We ran HSE06 on r²SCAN geometries on InP:Te (F-43m, [Te] = 1.2×10²¹ cm⁻³, 6.25% of the P sublattice) (periodic doping, neutral charge state, lattice vectors held at pristine r2SCAN+rVV10 values, SOC off) (remark: not checked against measurements) and found that its doped-to-undoped band velocity ratio at the Fermi surface, corrected for supercell band folding is 1.01, its unfolded spectral weight at the Fermi wave vector k_F is 86 %, its Te band character at E_F is 1.7 % and its projected weight of the undoped band on the atom to be replaced, at the Fermi surface is 2.7 %.
We ran r²SCAN on 3C-SiC (F-43m) with Ge on 6.25% of the C sites (3.0×10²¹ cm⁻³) (periodic array of neutral dopants, at the undoped r2SCAN lattice, no spin-orbit coupling) (remark: not checked against measurements) and found that its conduction electron group velocity as a fraction of the undoped band's at the filling level for one electron per dopant atom, corrected for folding by the dopant superlattice is 1, its conduction-band spectral weight after unfolding, at the energy one electron per impurity atom would reach is 89 %, its germanium admixture in the conduction band at the level reached if each dopant gave one electron is 5.0 % and its projected weight of the undoped conduction band on the atom to be replaced, at the level one electron per dopant would reach is 1.5 %.
When InGaZnO4 (space group R3m) with 6.25% Nb substitution on the Zn sublattice (7.7×10²⁰ cm⁻³) (crystalline, Ga and Zn in distinct layers, ordered neutral dopants, lattice constants fixed at pristine r2SCAN values, SOC neglected) is calculated with LAK on r²SCAN geometries (remark: not checked against measurements; dopant states pin the Fermi level, so the carrier count is an estimate), the conduction electron group velocity as a fraction of the undoped band's at the filling level for one electron per dopant atom, corrected for folding by the dopant superlattice is 0.96, the conduction-band spectral weight after unfolding, at the energy one electron per impurity atom would reach is 95 %, the niobium admixture in the conduction band at the level reached if each dopant gave one electron is 2.3 % and the projected weight of the undoped conduction band on the atom to be replaced, at the level one electron per dopant would reach is 0.5 %.
We ran HSE06 on r²SCAN geometries on Si-doped In2O3 (Ia-3, 9.5×10²⁰ cm⁻³, 3.12% of In sites substituted) (ordered array of neutral impurities, 6 nearest-neighbor O, pure host's r2SCAN lattice, local symmetry -3, spin-orbit coupling neglected) (remark: not checked against measurements; another form is close in energy, and other methods may prefer it) and found that its doped-to-undoped band velocity ratio at the Fermi surface, corrected for supercell band folding is 1, its unfolded spectral weight at the Fermi wave vector k_F is 97 %, its Si band character at E_F is 0.9 % and its projected weight of the undoped band on the atom to be replaced, at the Fermi surface is 1.7 %.
When GaAs:Ge (F-43m, [Ge] = 1.4×10²¹ cm⁻³, 6.25% of the As sublattice) (periodic charge-neutral doping, pristine r2SCAN lattice constants, SOC not included) is calculated with HSE06 on r²SCAN geometries (remark: not checked against measurements), the doped-to-undoped band velocity ratio at the Fermi surface, corrected for supercell band folding is 1.04, the unfolded spectral weight at the Fermi wave vector k_F is 79 %, the Ge band character at E_F is 12 % and the projected weight of the undoped band on the atom to be replaced, at the Fermi surface is 4.4 %.
When V-substituted 2H-MoS2 (P63/mmc, 12.5% of the Mo sublattice, 2.3×10²¹ dopants/cm³) (bulk layered material, ordered neutral dopants, lattice constants fixed at pristine r2SCAN+rVV10 values, SOC neglected) is calculated with LAK on r²SCAN+rVV10 geometries (remark: not checked against measurements; the band is ill-defined at some k-points), the doped-to-undoped band velocity ratio at the Fermi surface, corrected for supercell band folding is 1, the unfolded spectral weight at the Fermi wave vector k_F is 76 %, the V band character at E_F is 6.1 % and the projected weight of the undoped band on the atom to be replaced, at the Fermi surface is 7.9 %.
When 3C-SiC (F-43m) with Te on 0.926% of the Si sites (4.5×10²⁰ cm⁻³) (periodic array of neutral dopants, at the undoped r2SCAN lattice, no spin-orbit coupling) is calculated with TASK on r²SCAN geometries (remark: not checked against measurements), the doped-to-undoped band velocity ratio at the Fermi surface, corrected for supercell band folding is 0.97, the unfolded spectral weight at the Fermi wave vector k_F is 85 %, the Te band character at E_F is 9.3 % and the projected weight of the undoped band on the atom to be replaced, at the Fermi surface is 0.6 %.
When Ge (Fd-3m) with Sb on 3.12% of the Ge sites (1.4×10²¹ cm⁻³) (periodic array of neutral dopants, at the undoped r2SCAN lattice, no spin-orbit coupling, conduction band edge taken at L) is calculated with HSE06 on r²SCAN geometries (remark: not checked against measurements), the doped-to-undoped band velocity ratio at the Fermi surface, corrected for supercell band folding is 1, the unfolded spectral weight at the Fermi wave vector k_F is 98 %, the Sb band character at E_F is 7.0 % and the projected weight of the undoped band on the atom to be replaced, at the Fermi surface is 3.1 %.
When ZnO (P63mc) with Se on 6.25% of the O sites (2.6×10²¹ cm⁻³) (periodic array of neutral dopants, at the undoped r2SCAN lattice, no spin-orbit coupling) is calculated with TASK on r²SCAN geometries (remark: not checked against measurements), the conduction electron group velocity as a fraction of the undoped band's at the filling level for one electron per dopant atom, corrected for folding by the dopant superlattice is 1.02, the conduction-band spectral weight after unfolding, at the energy one electron per impurity atom would reach is 88 %, the selenium admixture in the conduction band at the level reached if each dopant gave one electron is 2.8 % and the projected weight of the undoped conduction band on the atom to be replaced, at the level one electron per dopant would reach is 3.6 %.
When crystalline silicon (Fd-3m) with 9.2×10²⁰ cm⁻³ of antimony impurities occupying 1.85% of the lattice sites (periodic charge-neutral doping, pristine r2SCAN lattice constants, SOC not included) is calculated with HSE06 on r²SCAN geometries (remark: not checked against measurements), the doped-to-undoped band velocity ratio at the Fermi surface, corrected for supercell band folding is 1.01, the unfolded spectral weight at the Fermi wave vector k_F is 98 %, the Sb band character at E_F is 5.3 % and the projected weight of the undoped band on the atom to be replaced, at the Fermi surface is 1.9 %.
We ran r²SCAN on 4H-SiC (space group P6₃mc) with 0.781% of the Si atoms replaced by P (3.8×10²⁰ cm⁻³) (neutral dopants periodically arranged on quasi-cubic sites (4 C neighbors, symmetry 3m), undoped lattice constants from r2SCAN, SOC omitted) (remark: not checked against measurements; another form is close in energy, and other methods may prefer it) and found that its doped-to-undoped band velocity ratio at the Fermi surface, corrected for supercell band folding is 0.99, its unfolded spectral weight at the Fermi wave vector k_F is 87 %, its P band character at E_F is 2.2 % and its projected weight of the undoped band on the atom to be replaced, at the Fermi surface is 0.5 %.
We ran HSE06 on r²SCAN geometries on Sn-substituted β-Ga2O3 (C2/m, Sn on Ga sites, Sn/(Sn+Ga) = 4.17 at.%, 1.6×10²¹ cm⁻³) (ordered array of neutral impurities, 6 nearest-neighbor O, pure host's r2SCAN lattice, local symmetry C_s, spin-orbit coupling neglected) (remark: not checked against measurements) and found that its doped-to-undoped band velocity ratio at the Fermi surface, corrected for supercell band folding is 1.03, its unfolded spectral weight at the Fermi wave vector k_F is 94 %, its Sn band character at E_F is 7.7 % and its projected weight of the undoped band on the atom to be replaced, at the Fermi surface is 2.1 %.
We ran r²SCAN on crystalline silicon (Fd-3m) with 7.7×10²⁰ cm⁻³ of antimony impurities occupying 1.56% of the lattice sites (periodic charge-neutral doping, pristine r2SCAN lattice constants, SOC not included) (remark: not checked against measurements) and found that its doped-to-undoped band velocity ratio at the Fermi surface, corrected for supercell band folding is 1, its unfolded spectral weight at the Fermi wave vector k_F is 93 %, its Sb band character at E_F is 5.5 % and its projected weight of the undoped band on the atom to be replaced, at the Fermi surface is 1.6 %.
We ran LAK on r²SCAN geometries on 4H-SiC (space group P6₃mc) with 1.56% of the Si atoms replaced by As (7.6×10²⁰ cm⁻³) (neutral dopants periodically arranged on quasi-cubic sites (4 C neighbors, symmetry 3m), undoped lattice constants from r2SCAN, SOC omitted) (remark: not checked against measurements; another form is close in energy, and other methods may prefer it) and found that its doped-to-undoped band velocity ratio at the Fermi surface, corrected for supercell band folding is 0.94, its unfolded spectral weight at the Fermi wave vector k_F is 97 %, its As band character at E_F is 6.5 % and its projected weight of the undoped band on the atom to be replaced, at the Fermi surface is 1.0 %.
We ran r²SCAN on Ge (Fd-3m) with Sn on 0.463% of the Ge sites (2.0×10²⁰ cm⁻³) (periodic array of neutral dopants, at the undoped r2SCAN lattice, no spin-orbit coupling, conduction band edge taken at L) (remark: not checked against measurements) and found that its conduction electron group velocity as a fraction of the undoped band's at the filling level for one electron per dopant atom, corrected for folding by the dopant superlattice is 1, its conduction-band spectral weight after unfolding, at the energy one electron per impurity atom would reach is 99 %, its tin admixture in the conduction band at the level reached if each dopant gave one electron is 0.3 % and its projected weight of the undoped conduction band on the atom to be replaced, at the level one electron per dopant would reach is 0.5 %.
When Ge-doped GaN (P63mc, 2.08% of N sites substituted, 9.2×10²⁰ cm⁻³) (periodic charge-neutral doping, pristine r2SCAN lattice constants, SOC not included) is calculated with r²SCAN (remark: not checked against measurements), the band velocity relative to the undoped band's (corrected for the array's band folding, valence band, at the level that one hole per dopant would reach) is 0.92, the surviving spectral weight of the unfolded band (VB, at the energy for 1 hole/dopant) is 74 %, the share of the band on Ge (valence band, at the level that one hole per dopant would reach) is 0.7 % and the share of the band on the replaced atom before doping (valence band, at the level that one hole per dopant would reach) is 1.6 %.
We ran LAK on r²SCAN geometries on cubic SiC (3C, F-43m) with 6.25% of the silicon atoms replaced by boron (3.0×10²¹ cm⁻³) (periodic charge-neutral doping, pristine r2SCAN lattice constants, SOC not included) (remark: not checked against measurements) and found that its doped-to-undoped band velocity ratio at the Fermi surface, corrected for supercell band folding is 1.02, its unfolded spectral weight at the Fermi wave vector k_F is 90 %, its B band character at E_F is 3.3 % and its projected weight of the undoped band on the atom to be replaced, at the Fermi surface is 1.8 %.
When 2H-MoSe2 (P63/mmc) with As on 6.25% of the Se sites (2.0×10²¹ cm⁻³) (bulk layered crystal, periodic array of neutral dopants, at the undoped r2SCAN+rVV10 lattice, no spin-orbit coupling) is calculated with TASK on r²SCAN+rVV10 geometries (remark: not checked against measurements), the doped-to-undoped band velocity ratio at the Fermi surface, corrected for supercell band folding is 0.95, the unfolded spectral weight at the Fermi wave vector k_F is 83 %, the As band character at E_F is 3.3 % and the projected weight of the undoped band on the atom to be replaced, at the Fermi surface is 1.5 %.
We ran r²SCAN on 3C-SiC (F-43m) with In on 3.7% of the C sites (1.8×10²¹ cm⁻³) (periodic array of neutral dopants, at the undoped r2SCAN lattice, no spin-orbit coupling) (remark: not checked against measurements) and found that its band velocity relative to the undoped band's (corrected for the array's band folding, valence band, at the level that one hole per dopant would reach) is 0.72, its surviving spectral weight of the unfolded band (VB, at the energy for 1 hole/dopant) is 68 %, its share of the band on In (valence band, at the level that one hole per dopant would reach) is 1.8 % and its share of the band on the replaced atom before doping (valence band, at the level that one hole per dopant would reach) is 2.7 %.
We ran HSE06 on r²SCAN geometries on As-doped 3C-SiC (F-43m, 7.6×10²⁰ cm⁻³, 1.56% of C sites substituted) (periodic charge-neutral doping, pristine r2SCAN lattice constants, SOC not included) (remark: not checked against measurements) and found that its doped-to-undoped band velocity ratio at the Fermi surface, corrected for supercell band folding is 1.02, its unfolded spectral weight at the Fermi wave vector k_F is 92 %, its As band character at E_F is 1.9 % and its projected weight of the undoped band on the atom to be replaced, at the Fermi surface is 0.4 %.
We ran LAK on r²SCAN geometries on ZnO (P63mc) at a doping level of 2.6×10²¹ cm⁻³ (6.25% substitution of Zn by La) (periodic charge-neutral doping, pristine r2SCAN lattice constants, SOC not included) (remark: not checked against measurements) and found that its doped-to-undoped band velocity ratio at the Fermi surface, corrected for supercell band folding is 0.99, its unfolded spectral weight at the Fermi wave vector k_F is 85 %, its La band character at E_F is 5.1 % and its projected weight of the undoped band on the atom to be replaced, at the Fermi surface is 2.7 %.
When InGaZnO4:Sn (R3m, 11.1% substitution on the Ga site, [Sn] = 1.4×10²¹ cm⁻³) (crystalline, Ga and Zn in distinct layers, ordered neutral dopants, lattice constants fixed at pristine r2SCAN values, SOC neglected) is calculated with HSE06 on r²SCAN geometries (remark: not checked against measurements), the doped-to-undoped band velocity ratio at the Fermi surface, corrected for supercell band folding is 1.02, the unfolded spectral weight at the Fermi wave vector k_F is 90 %, the Sn band character at E_F is 8.8 % and the projected weight of the undoped band on the atom to be replaced, at the Fermi surface is 1.8 %.
When SiGe (F-43m) with P on 3.7% of the Ge sites (8.7×10²⁰ cm⁻³) (ordered alloy, periodic array of neutral dopants, at the undoped r2SCAN lattice, no spin-orbit coupling) is calculated with HSE06 on r²SCAN geometries (remark: not checked against measurements), the doped-to-undoped band velocity ratio at the Fermi surface, corrected for supercell band folding is 0.99, the unfolded spectral weight at the Fermi wave vector k_F is 95 %, the P band character at E_F is 5.3 % and the projected weight of the undoped band on the atom to be replaced, at the Fermi surface is 2.0 %.
When SiGe:C (F-43m, [C] = 1.5×10²¹ cm⁻³, 6.25% of the Ge sublattice) (atomically ordered alloy, neutral dopants on a regular lattice, r2SCAN cell of the dopant-free crystal, SOC off) is calculated with r²SCAN (remark: not checked against measurements), the conduction electron group velocity as a fraction of the undoped band's at the filling level for one electron per dopant atom, corrected for folding by the dopant superlattice is 0.95, the conduction-band spectral weight after unfolding, at the energy one electron per impurity atom would reach is 87 %, the carbon admixture in the conduction band at the level reached if each dopant gave one electron is 2.9 % and the projected weight of the undoped conduction band on the atom to be replaced, at the level one electron per dopant would reach is 3.2 %.